Simulation summary

a Si dangling bond (backed by two Si and one Ge) near the interface of HfO2/SiO2 on Si0.5Ge0.5(001) strained to Si, 0.5 Å into the Si0.5Ge0.5 from interface 1, the upper (001) face of Si0.5Ge0.5 against SiO2, total charge 0, reaction: Si• + H2 → Si-H + H; DFT-HSE06 (remark: one path at one site in one model; the bonds that change differ from those named; this method missed its lab check); ΔE_rxn (separated reactants → separated products) 1.07 eV
a Si dangling bond (backed by three C) near the interface of SiO2 on 4H-SiC(1-100), 0.2 Å into the 4H-SiC from interface 1, total charge 0, reaction: Si• + HF → Si-F + H; RPBE (remark: one path at one site in one model; not checked against measurements); ΔE_rxn (separated reactants → separated products) -0.10 eV